DFT (PBEsol) gives the (001) face of Mg₄YAg (Pmma, orthorhombic) (22.9 Å thick film) a surface energy of 1.02 J/m2.
r2SCAN+SOC gives the (100) face of Cs₂SnCl₄Br₂ (I4/mmm, tetragonal) (11.3 Å thick film) (remark: doubtful: it includes the strain energy of another functional's geometry) a surface energy of 0.11 J/m2.
MS1 predicts that the (001) surface of MoNi2 (Cmcm) (4.2 Å film) (remark: doubtful: it includes the strain energy of another functional's geometry) has a surface energy of 2.38 J/m2.
DFT (PBEsol) gives the (10-11) face of Cr₂Pd₂C (R-3m, rhombohedral) (9.6 Å thick film) a surface energy of 2.17 J/m2.